Formula & Symmetry & Functional & Magnetic moment [Bohr magnetons per atom] \\
\hline
Sc$_{2}$S$_{2}$BrCl & Pmm2 & rev-vdW-DF2 & 0.00 \\
NaBeF3 & P-1 & r2SCAN+rVV10 & 0.00 \\
grumiplucite (Bi$_{2}$HgS$_{4}$) & C2/m & r2SCAN meta-GGA & 0.00 \\
SrMg$_{5}$Sn$_{3}$ & Cmcm & r2SCAN meta-GGA & 0.00 \\
FeHfTe & F$\bar{4}$3m & r2SCAN+rVV10 & 0.00 \\
K$_{4}$BaV$_{2}$S$_{8}$ & Ibam & r2SCAN+rVV10 & 0.00 \\
TiReMn & P$\bar{3}$m1 & r2SCAN meta-GGA & 0.00 \\
Ca$_{2}$PdSiI & R3m & r2SCAN meta-GGA & 0.00 \\
NaCd$_{2}$SbTe & P3m1 & r2SCAN meta-GGA & 0.00 \\
YbSc$_{3}$ & Pm$\bar{3}$m & r2SCAN meta-GGA & 0.71 \\
Y$_{2}$PSe & P4/mmm & r2SCAN meta-GGA & 0.00 \\
KVB2O6 & Cm & r2SCAN meta-GGA & 0.00 \\